Calculations on interstitial O in YP5O14 (C2/c) with r2SCAN with HSE06 band edges yield a (+2/+1) charge transition level above the VBM of 0.20 eV. With r2SCAN+rVV10, we obtain for AlInN2(010) (Pmc2_1) [wurtzite (10-10)]/SiO2(10-10) (P3_221) a W_sep of 2.41 J/m^2 and an interface dipole (ID) of -0.56 eV. With r²SCAN, we obtain for Sr2PtAgAl4 (Amm2) an EFG tensor eigenvalue Vzz for Pt of 18.1 ×10²¹ V/m², an EFG asymmetry (Pt) of 0.90 and an EFG asymmetry (Ag) of 0.06. Calculations on substitutional niobium on the tin site (Nb_Sn) in chalcopyrite MgSnSb2 with DD-RSH-CAM yield a (+1/0) charge transition level above the VBM of 0.08 eV, a (0/-1) charge transition level above the VBM of 0.65 eV and a (0/-1) charge transition level below the CBM of 0.47 eV.